DFT results

PET-OMat-S (machine-learned potential) predicts that BeHgS2 in Cm (+1.5% biaxial strain in the (001) plane) has an energy relative to the unstrained cell of 2.740 meV/atom and a mean in-plane stress, positive in tension of 1.461 GPa.